DFT results

According to harmonic transition-state theory on optB88-vdW//rev-vdW-DF2, the reaction Co(acac)3* → Co(acac)2* + acac* on Al/Co-terminated CoAl(110) (acac: acetylacetonate) (remark: the same calculation in rev-vdW-DF2 missed its lab check on barriers; the program warned about an electronic state; DFT didn't follow the whole path) has a log10 of the backward rate constant in s⁻¹ (300 °C, per site at unit coverages) of -3.0.
At the r2SCAN on HSE06 geometries level, Hg on Si's site in beta-Si3N4 [P63/m] (charge -1, spin 1/2, about Cs symmetry, nucleus: N with 2 Si at 1.68 to 1.69 Å and 1 Hg at 2.16 Å, with the most spin) (remark: in a test radical the isotropic part was over 25% off the all-electron value) shows an isotropic ¹⁴N hyperfine coupling a of 39.9 MHz and an axial ¹⁴N hyperfine coupling b (A∥ = a + 2b) of 22.1 MHz.
According to PW6B95-D3(BJ)//ωB97X-D3(BJ), the reactant-side complex (gas-phase insertion, SiH(CH3)3 + GeH2 → CH3GeH2SiH(CH3)CH3) (S = 0) (remark: not checked against measurements) has an enthalpy at 298 K relative to the separated reactants of -58.7 kJ/mol.
At the r²SCAN level, an In atom (neighbours O at 2.05, 2.14 and 2.16 Å; H at 1.91 Å; nearest metal Zn at 2.81 Å; 1.48 Å from the defect) at an O vacancy holding one H (charge 0; as H on metal; the missing O was bonded to 1 In, 1 Ga and 1 Zn; nearest metals In at 1.5 Å, Ga at 1.8 Å, Zn at 2.2 Å, Zn at 3.4 Å and Zn at 3.5 Å) in low-density amorphous structure of InGaZnO4 at 5.24 grams per cubic centimetre (remark: not checked against measurements; a learned potential made the glass; this method's Ga and In couplings were 30 to 70% too small in two measured radicals; the isotropic part lacks core polarization; this form is never the stable one in HSE06) shows an isotropic ¹¹⁵In hyperfine coupling of 737 MHz, a principal ¹¹⁵In hyperfine value (smallest in size) of 678 MHz, a principal ¹¹⁵In hyperfine value (middle in size) of 693 MHz and a principal ¹¹⁵In hyperfine value (largest in size) of 841 MHz.
At the HSE06 level, As on the Mg site (AsMg) in orthorhombic MgZnO2 [Pmc21] (atomically ordered alloy) (remark: the host's gap may be too narrow) shows a transition level above valence band (+3/+1) of 1.98 eV and a transition level below conduction band (+3/+1) of 1.88 eV.
According to r2SCAN with a full core hole, an O atom (neighbours Ga at 1.82 Å (which has 4 O), Ga at 1.84 Å (4 O); 3.78 Å from the defect) at an O vacancy (charge 0; the missing O was bonded to 2 In and 1 Ga; nearest metals In at 1.6 Å, Ga at 1.8 Å, In at 2.7 Å, Ga at 3.0 Å and Ga at 3.3 Å) in amorphous InGaO_x (In/Ga = 1/2) (remark: such values missed their lab check; a learned potential made the glass) has a shift of the onset of the O K-edge absorption (relative to the same atom without the defect) of -0.31 eV and a shift of the centroid of the O K-edge absorption (relative to the same atom without the defect) of -0.19 eV.
At the PBEsol level, the band of the bend of OH bonded to Mo and Si (one mode per cell) at the reacting site after the step O-MoOCl3* + H → O-MoOCl2* + HCl (earlier: MoOCl4 binds at O-H and loses Cl as HCl) on α-cristobalite SiO2(101) with 4.9 single silanols per nm² (1.6 nm² cell) (remark: not checked against measurements; the product may have lower forms) shows an infrared intensity (per cell, field normal to the surface) of 91 km/mol.
According to BEEF-vdW on rev-vdW-DF2 geometries, an ordered monolayer of the alkyne C8H6 (Ge-H* + R-C≡CH → Ge-CH=CHR*, R = phenyl) on Ge(111), with one H on each top Ge atom (4.81 molecules per nm², 2 per cell) (remark: not checked against measurements) has a reaction energy per molecule (from the uncoated surface and the gas, negative if favourable) of -1.88 eV.
At the r2SCAN with HSE06 band edges level, vanadium on the Mg site in magnesium aluminate spinel [Fd-3m] (at the chemical-potential limit giving the lowest formation energy, Δμ(V) = -0.04 eV, Δμ(Mg) = -1.62 eV (elemental references)) (remark: an unsure finite-size correction; not checked against measurements) shows a formation energy with Fermi level at valence band top (charge +3) of -7.86 eV.
At the rev-vdW-DF2 level, the reaction HCOOH* → HCO* + OH* on Rh(211) precovered with 1.7 hfac per nm² (1.78 nm² cell, hfac: hexafluoroacetylacetonate) (remark: this method missed its lab check on clean surfaces' barriers; the layer has a lower arrangement that the search missed; the search may have missed a lower arrangement of the layer; any barrier to entering the layer is left out) shows an energy of the transition state relative to the gas-phase reactant of -0.34 eV.
At the rev-vdW-DF2 level, the reaction Pt(MeCp)(CH3)3* + H* → Pt(CH3)3* + MeCpH* on Pt(111) (MeCpH: 1-methylcyclopentadiene) (remark: this method puts whole depositions too far uphill) shows a reaction energy (each species adsorbed separately) of -2.10 eV.
According to LAK on r2SCAN geometries, an O atom (bonded to 3 In; 2.72 Å from the defect) at an O vacancy holding two H (charge 0; as two H on metals; the missing O was bonded to 4 In; nearest metals In at 2.1 Å, In at 2.2 Å, In at 2.3 Å, In at 2.4 Å and Ga at 3.2 Å) in amorphous In-Ga-Zn-O (In:Ga:Zn = 4:1:1) (remark: such values missed their lab check; a learned potential made the glass) has a quadrupole coupling C_Q of ¹⁷O of 5.07 MHz.
At the LAK on r2SCAN geometries level, an O atom (bonded to 1 In and 3 Zn; 2.67 Å from the defect) at an O vacancy (charge 0; the missing O was bonded to 2 In and 2 Zn; nearest metals Zn at 1.7 Å, In at 2.1 Å, In at 2.1 Å, Zn at 2.7 Å and Zn at 3.3 Å) in amorphous InZnO_x (In/Zn = 1/2) (remark: such values missed their lab check; a learned potential made the glass; it may ionize in a larger cell) shows a quadrupole coupling C_Q of ¹⁷O of -1.86 MHz.
According to RPBE, rhenium diffusion along the coincidence-site-lattice interface between iridium (111) and titanium-terminated TiN(111) (16:13 coincidence cell, rotation angle 13.9°, TiN strained by 0.8% and 0.8%) (remark: the same calculation in r2SCAN missed its lab check; an idealized interface; metastable, as the host can rebuild around the defect; not relaxed in its magnetic state) has an activation energy including any defect formation (along [-101]) of 4.38 eV, an activation energy including any defect formation (along [1-21]) of 4.38 eV, an activation energy in the easiest direction minus the bulk's of -0.40 eV and an activation energy in the easiest direction minus the bulk's, plus the segregation energy of -0.24 eV.
According to r2SCAN+rVV10, a Ti atom (bonded to 4 F, and to 3 O of the surface) of intact adsorbed TiF4 on pristine (0001) facet of α-phase Al2O3 (θ = 0.73 nm⁻²) (remark: partly dissociated, with a bond stretched by over 18%) has a shortest bond length Ti-F of 1.76 Å, a longest bond length Ti-F of 2.08 Å, a bond length Ti-O (to the surface) of 2.05 Å and a height above the adsorbate-free surface's top heavy atom of 1.4 Å.
According to r²SCAN, a Ga atom (with a share of the trapped electrons; neighbours O at 1.88, 1.91 and 2.06 Å; nearest metal In at 2.65 Å; 1.59 Å from the defect) at an O vacancy with one H 2.9 Å away (charge -1; as H on metal; the missing O was bonded to 2 In, 1 Ga and 1 Zn; the metals nearest to the vacant site are Ga at 1.6 Å, In at 1.9 Å, Zn at 2.3 Å, In at 2.3 Å and Zn at 3.0 Å) in amorphous In-Ga-Zn-O (In:Ga:Zn = 2:1:1) (remark: such values missed their lab check; a learned potential made the glass; it may ionize in a larger cell; metals trap two of the electrons, and in HSE06 such forms are almost never as stable as charge +1; the sign means little, as η is near 1) has a quadrupole coupling C_Q of ⁷¹Ga of 16.7 MHz and a field-gradient asymmetry η of 0.92.